DFT results

| compound | theory | remark | bond dissociation energy D_0 [eV] |
|---|---|---|---|
| the gas-phase dissociation Ni(CO)(N2) → Ni(CO) + N2 | r2SCAN-D4//ωB97X-D3(BJ) | not checked against measurements | 1.46 |
| the gas-phase dissociation InMe2(SiCl3) → InMe(SiCl3) + CH3 | r2SCAN-D4//ωB97X-D3(BJ) | not checked against measurements | 2.39 |
| VCl₄ → VCl₃ + Cl (gas phase) | r2SCAN-D4//ωB97X-D3(BJ) | not checked against measurements | 3.47 |
| MnH(CO)₃(g) dissociating to MnH(CO)₂(g) and CO(g) | ωB97M-V//ωB97X-D3(BJ) | not checked against measurements; a ground state's spin is unsure | 0.75 |